Computed values

## orthorhombic AlAsO4 (space group Cmmm, no. 65), (100) surface, 12.0 Å thick layer
r2SCAN results
mean distance to the nearest neighbour: 1.793 Å
distance between the film's outermost nuclei: 11.51 Å
shortest distance between two atoms: 1.718 Å

## tetragonal Cs3TaO4 (space group I-42m, no. 121), (100) surface, 15.3 Å thick layer
HSE06 results
mean distance to the nearest neighbour: 2.253 Å
distance between the film's outermost nuclei: 14.00 Å
shortest distance between two atoms: 1.849 Å

## Pb3S2Br2 (space group C2/m), (110) surface, 8.0 Å film
HSE06 results
mean distance to the nearest neighbour: 2.733 Å
distance between the film's outermost nuclei: 6.617 Å
shortest distance between two atoms: 2.632 Å

## NaInSe2 (space group R-3m), (11-20) surface, 4.0 Å film
r2SCAN results
mean distance to the nearest neighbour: 2.676 Å
distance between the film's outermost nuclei: 2.465 Å
shortest distance between two atoms: 2.601 Å

## rhombohedral Sc2SiS (space group R-3m, no. 166), (11-20) surface, 3.7 Å thick layer
r2SCAN results
mean distance to the nearest neighbour: 2.511 Å
distance between the film's outermost nuclei: 2.429 Å
shortest distance between two atoms: 2.492 Å

## Ag2In (space group Pnma), (100) surface, 11.9 Å film
r2SCAN results
mean distance to the nearest neighbour: 2.873 Å
distance between the film's outermost nuclei: 10.66 Å
shortest distance between two atoms: 2.820 Å

## cubic Fr2ScAgCl6 (space group Fm-3m, no. 225), (110) surface, 7.3 Å thick layer
HSE06 results
mean distance to the nearest neighbour: 2.728 Å
distance between the film's outermost nuclei: 7.117 Å
shortest distance between two atoms: 2.370 Å

## InP, thin film exposing the (100) face, thickness ~14 Å, Sb replacing the outermost P atoms
PBEsol results
mean distance to the nearest neighbour: 2.561 Å
height between the outermost atoms: 13.24 Å
distance from a replaced site to the nearest atom of the rest of the film: 2.731 Å

## tetragonal Y2Pd2In (space group P4/mbm, no. 127), (100) surface, 15.3 Å thick layer
r2SCAN results
mean distance to the nearest neighbour: 2.854 Å
distance between the film's outermost nuclei: 13.84 Å
shortest distance between two atoms: 2.791 Å

## rhombohedral SrGe2As2 (space group R-3m, no. 166), freestanding sheet, 3 ML
r²SCAN+rVV10 results
mean distance to the nearest neighbour: 2.705 Å
height between the outermost atoms: 23.82 Å
mean spacing of the layers: 8.583 Å

## tetragonal Fe5CoNi4 (space group P4/mmm, no. 123), (110) surface, 5.2 Å thick layer
r2SCAN results
mean distance to the nearest neighbour: 2.444 Å
distance between the film's outermost nuclei: 4.016 Å
shortest distance between two atoms: 2.395 Å

## V4W3 (space group I4/mmm), (001) surface, 10.6 Å film
r2SCAN results
mean distance to the nearest neighbour: 2.565 Å
distance between the film's outermost nuclei: 8.588 Å
shortest distance between two atoms: 2.515 Å

## orthorhombic Au4ZnGe (space group Fddd, no. 70), (010) surface, 8.9 Å thick layer
PBEsol results
mean distance to the nearest neighbour: 2.676 Å
distance between the film's outermost nuclei: 6.901 Å
shortest distance between two atoms: 2.661 Å

## Sc2Bi2Sb2Te9 (space group Cm), sheet, 2 layers
r²SCAN+D3(BJ) results
mean distance to the nearest neighbour: 2.936 Å
height between the outermost atoms: 18.10 Å
mean spacing of the layers: 10.50 Å

## monoclinic Bi5SbSe3Te6 (space group Cm, no. 8), freestanding sheet, 2 ML
r²SCAN+D3(BJ) results
mean distance to the nearest neighbour: 2.998 Å
height between the outermost atoms: 17.78 Å
mean spacing of the layers: 10.31 Å

## tetragonal SrPd2Sb2 (space group P4/nmm, no. 129), (100) surface, 6.9 Å thick layer
r2SCAN results
mean distance to the nearest neighbour: 2.780 Å
distance between the film's outermost nuclei: 5.179 Å
shortest distance between two atoms: 2.579 Å

## monoclinic YSc4N5 (space group C2/m, no. 12), (100) surface, 4.6 Å thick layer
r2SCAN results
mean distance to the nearest neighbour: 2.030 Å
distance between the film's outermost nuclei: 3.232 Å
shortest distance between two atoms: 1.994 Å

## tetragonal PtCu3 (space group I4/mmm, no. 139), (100) surface, 3.7 Å thick layer
r2SCAN results
mean distance to the nearest neighbour: 2.515 Å
distance between the film's outermost nuclei: 1.830 Å
shortest distance between two atoms: 2.513 Å

## LiLa2TaO6 (space group R-3), (11-20) surface, 5.7 Å film
PBEsol results
mean distance to the nearest neighbour: 2.003 Å
distance between the film's outermost nuclei: 4.949 Å
shortest distance between two atoms: 1.845 Å

## cubic RhIn2 (space group Fm-3m, no. 225), (111) surface, 14.5 Å thick layer
r2SCAN results
mean distance to the nearest neighbour: 2.715 Å
distance between the film's outermost nuclei: 12.48 Å
shortest distance between two atoms: 2.705 Å

## orthorhombic MgScZr2 (space group Pmm2, no. 25), (110) surface, 5.1 Å thick layer
r2SCAN results
mean distance to the nearest neighbour: 2.936 Å
distance between the film's outermost nuclei: 2.719 Å
shortest distance between two atoms: 2.789 Å

## Mo4InGeC2 (space group P-6m2), (11-20) surface, 4.7 Å film
r2SCAN results
mean distance to the nearest neighbour: 2.211 Å
distance between the film's outermost nuclei: 3.389 Å
shortest distance between two atoms: 1.996 Å

## monoclinic V2Pt3Se5Te5 (space group Cm, no. 8), freestanding sheet, 2 ML
r²SCAN+D3(BJ) results
mean distance to the nearest neighbour: 2.524 Å
height between the outermost atoms: 9.424 Å
mean spacing of the layers: 5.938 Å

## Ba2AuSb, thin film exposing the (110) face, thickness t ≈ 12 Å (ordered-cell indices), As substitution at the outermost Sb sites
PBEsol results
mean distance to the nearest neighbour: 3.316 Å
height between the outermost atoms: 8.406 Å
distance from a replaced site to the nearest atom of the rest of the film: 3.300 Å